KVF3 (potassium vanadium trifluoride) (space group #36) by r²SCAN+U -> net magnetic moment 0.0 μB/atom